First-principles data

Al3B3As4Sb2 (P3m1) by DFT-PBEsol => ΔEf 0.14 eV per atom
OsSi4Sb4 (P1) by DFT-PBEsol (remark: doubtful) => low-frequency dielectric constant 24.9
Al2Ag2S2TeSe (P1) by DFT-PBEsol => ΔEf -0.58 eV per atom
ZnCoRuHf (F-43m), on the lattice of HfRuCoAl by OFR2 => net magnetic moment μ 0.00 μ_B/atom
Zn2Mg2S3Te (Cmmm), on the lattice of Mg2Cd2S3Te by DFT-HSE06 => calculated energy band gap 0.00 eV
Tl3KSr2O4 (Cm) by evGW0@r2SCAN => calculated energy band gap 2.35 eV
Sn2GeSiO8 (C2/m) by BEEF-vdW => electron band mass 0.21 m0
Ga3In2As4Sb (Cm) by DFT-HSE06 => volume per atom 26.2 A^3/atom
Zn5MgTe6 (P3m1) by PET-OMAD-S (machine-learned potential) => bulk modulus K 46 GPa
CaSc2ZrO6 (R-3) by DFT-r2SCAN (remark: without LO-TO splitting) => ω_max(Γ) 630 1/cm
Cu2AlBSe4 (I-4), -1.5% uniaxial strain along [001] by DFT-PBEsol (remark: without LO-TO splitting) => ω_max(Γ) 550 1/cm
Mg4KAs3 (P4/mmm) by PET-MAD-S 1.6+D3(BJ) (machine-learned potential) => bulk modulus K 30 GPa